Calculated properties

According to r2SCAN+rVV10, without spin-orbit coupling, at 300 K, BaCdAsF (space group P4/nmm) has a density-of-states mass of the electrons of 0.37 mₑ and a density-of-states mass of the holes of 2.44 mₑ.